MgCu4In in F-43m, Al substituting for In, 1 in 4 | SG4 | substitution energy E_sub -0.02 eV
Cr-Al compound CrAl3 in P63/mmc, #194, (0001) surface, 9.1 Å slab | DFT-PBEsol | mean NN distance 2.621 Å | film thickness (nucleus to nucleus) 7.027 Å | shortest nearest-neighbor distance 2.549 Å
CuAlS2 (copper aluminum disulfide) in P-4m2, #115, substitutional Co on the Cu site, 1/16 substitution | DFT-PBEsol | total magnetic moment per cell 2 μB | largest single-site spin moment (m_max) 1.545 μB
V4CuTe8 in F-43m, (001) surface, 16.1 Å film | MS-PBEl | density of states within about 0.2 eV of the Fermi energy 0.421 states/eV per atom | DOS spin polarization near E_F 9.92 % | largest single-site spin moment (m_max) 1.874 μB
ZrFe4Si2 in P42/mnm, (100) surface, 3.4 Å film | hybrid DFT (HSE06) | density of states within about 0.2 eV of the Fermi energy 0.466 states/eV per atom | DOS spin polarization near E_F -5.83 % | largest single-site spin moment (m_max) 3.035 μB
hexagonal YH3O3, (0001) surface, 3.5 Å slab | hybrid DFT (HSE06) | theoretical lowest direct bandgap 6.048 eV
ordered Sr0.8Ca0.2O in I4/m, #87, (001) surface, 5.1 Å slab | hybrid DFT (HSE06) | E_vac − E_CBM 0.97 eV
Co-Ni compound CoNi3 in Imm2, #44 | PBEsol+DMFT | maximum PM-phase persistent d-shell moment 1.124 μB | largest instantaneous d-electron local moment 1.699 μB | m*/m_band 2.438
CaAl2O4 in P21/m, Pb substituting for Al (site 1 of 2), 1 in 8 | PET-OMat-S+D3(BJ) (machine-learned potential) | substitution energy E_sub 7.82 eV
Mg2Zn3SSe4 in Imm2, #44, (100) surface, 8.0 Å slab | r2SCAN+D3(BJ) | E_vac − E_CBM 3.42 eV
MgLa2RhO6 in P21/c, (010) surface, 11.2 Å film | DFT-PBEsol | work function Φ 5.02 eV
Sn3CuO4 (tin copper oxide), nanosheet | HISS (remark: doubtful) | work function Φ 4.96 eV